DFT results

At the r²SCAN+rVV10 level, layered hexagonal (held flat) ZnO with Li on 4.17% of the cation sites and Ga on 4.17% of the cation sites (stress-free, one quasi-random Zn44Li2Ga2O48 cell) shows an average Bader charge of Zn of 1.31 e, an average Bader charge of Li of 0.90 e, an average Bader charge of Ga of 1.94 e and an average Bader charge of O of -1.32 e.
At the r²SCAN level, an O atom (bonded to 3 In and 1 Zn; 2.78 Å from the defect) at an O vacancy holding one H (charge +1; as H on metal; the missing O was bonded to 4 In and 1 Zn; nearest metals Zn at 1.9 Å, In at 2.4 Å, In at 2.6 Å, In at 2.8 Å and In at 2.8 Å) in amorphous In-Zn-O with In:Zn = 5:1 (remark: such values missed their lab check; a learned potential made the glass) shows a NQCC C_Q for ¹⁷O of 1.33 MHz and an EFG tensor asymmetry of 0.09.
At the transition-state theory on optB88-vdW//r²SCAN+rVV10 level, MoOCl4 adsorbed on bare Co(0001) (0.84 nm² cell, gas at 10 Pa) (remark: not checked against measurements; the adsorbed molecule has a nearly broken bond) shows a log10 θ_mol,eq (fractional, non-reactive) at 250 °C of 0.0.
At the DD-r²SCAN level, an interstitial Rh atom in corundum (Al2O3) (total magnetic moment 0 μB for q = -1 and 1 μB for q = -2) (remark: the same atoms are lower as another defect) shows a ΔQ (-1/-2) of 3.95 amu^½ Å and a largest shift in atomic position between the relaxed -1 and -2 charge states of 0.31 Å.